DFT results

Calculations on MgCdTe2 in R3m with HSE06 hybrid DFT yield a calculated VBM–CBM gap of 2.05 eV.
With LDA (VWN), we obtain for MgZnNBr in R3m (at 1 gigapascals) a calculated VBM–CBM gap of 1.26 eV.
With GGA-PBE, we obtain for YScAlN3 in C2/m (-1.2% uniaxial deformation along [001]) a calculated VBM–CBM gap of 0.38 eV.
With GGA-PBE, we obtain for Ti6AgAu in P4/mmm (P4/mmm order with 33% unlike pairs) a calculated VBM–CBM gap of 0.00 eV.
With PBE0, we obtain for cubic BaTiO3 in Pm-3m a calculated VBM–CBM gap of 3.88 eV. In experiments on BaTiO3 (Pm-3m), the band gap is 3.41 eV (thermal gap from high-temperature equilibrium conductivity (above 600 C), conductivity minimum vs PO2).
With GGA-PBEsol, we obtain for Ni4CuAl5 in P4/m a calculated VBM–CBM gap of 0.00 eV.
With HSE06@PBE, we obtain for Au2ZnSiS4 in I-42m (at 4 gigapascals) a calculated VBM–CBM gap of 1.46 eV.
With r2SCAN meta-GGA, we obtain for WN in P63mc (strained +4.5% in shear between [0001] and [1-100]) a calculated VBM–CBM gap of 0.00 eV.
With WC, we obtain for A15 Ta3Si in Pm-3n a calculated VBM–CBM gap of 0.00 eV. In experiments on it, the band gap is 0 eV (A15, a metal, no gap).
Calculations on Li7AgO4 in P-43m (on the lattice of NaLi7O4) with GGA-PBE yield a calculated VBM–CBM gap of 2.57 eV.
With DFT-LDA, we obtain for 2H-MoTe2 a calculated VBM–CBM gap of 0.62 eV. In the lab, MoTe2 (P63/mmc) shows a band gap of 1.0 eV (2H, bulk, indirect).
With GGA-PBE, we obtain for PdAu6AgIn2 in P3m1 a calculated VBM–CBM gap of 0.00 eV.
Calculations on MgCdCoO3 in P3m1 with GGA-PBEsol yield a calculated VBM–CBM gap of 0.00 eV.
With DFT-LDA, we obtain for MnFePtNi in Pmmm (+3% uniaxial deformation along [001]) a calculated VBM–CBM gap of 0.00 eV.
With GGA-PBE, we obtain for HfTiN2 in P4/mmm (+0.5% biaxial strain in the (100) plane) a calculated VBM–CBM gap of 0.00 eV.
Calculations on Cd3HgZnTe5 in Cm with HSE06 hybrid DFT yield a calculated VBM–CBM gap of 1.33 eV.
Calculations on Co2C in Pnnm (+3.6% isotropic strain within the (001) plane) with GGA-PBE yield a calculated VBM–CBM gap of 0.00 eV.
Calculations on antifluorite Li2S (-1% isotropic strain within the (001) plane) with GGA-PBEsol yield a calculated VBM–CBM gap of 3.16 eV.
With HSE06@PBE, we obtain for an atomically thin sheet of PbBr2 a calculated VBM–CBM gap of 3.56 eV.
Calculations on layered hexagonal AlN (+1.5% isotropic strain within the (10-10) plane) with GW (G₀W₀@PBE) yield a calculated VBM–CBM gap of 4.54 eV. As measured, unstrained AlN (hexagonal, P63mc) has a band gap of 6.0 eV.
With HSE06 hybrid DFT, we obtain for an atomically thin sheet of CdF2 (+2% equibiaxial in-plane strain) a calculated VBM–CBM gap of 5.81 eV.
Calculations on HgZrCO in P3m1 with mBJ yield a calculated VBM–CBM gap of 1.41 eV.
Calculations on MgCdGe2P4 in I-4 with GGA-PBEsol yield a calculated VBM–CBM gap of 1.33 eV.
With HSE06@PBE, we obtain for Sn2GeSeTe2 in P3m1 (remark: doubtful: the step to a band edge, which was taken from another method's bands, may not hold here) a calculated VBM–CBM gap of 0.38 eV.
Calculations on SnPbO2 in P4mm with r²SCAN+rVV10 yield a calculated VBM–CBM gap of 0.73 eV.
Calculations on InGaAlN3 in P3m1 (at 1.5 gigapascals) with HSE06@PBE yield a calculated VBM–CBM gap of 1.91 eV.
With PW91, we obtain for wurtzite GaAs in P63mc a calculated VBM–CBM gap of 0.43 eV. Experimentally, GaAs (phase not stated) has a band gap of 1.4 eV (cesiated surface).
Calculations on SrRu2NbO6 in Fm-3m with GGA-PBEsol yield a calculated VBM–CBM gap of 0.00 eV.
Calculations on ordered W0.5Mo0.5Si2 in P2 ((001)-plane biaxial strain: -2.4%, cell clamped out of plane) with GGA-PBEsol yield a calculated VBM–CBM gap of 0.00 eV.
Calculations on Ti3Co2NiSi3 in Amm2 (+3% uniaxial strain along [100]) with r2SCAN meta-GGA yield a calculated VBM–CBM gap of 0.00 eV.
Calculations on NaLiTa2O6 in R32 with HSE06@PBE yield a calculated VBM–CBM gap of 4.88 eV.
With AM05, we obtain for ScPS4 in I-4 a calculated VBM–CBM gap of 1.50 eV.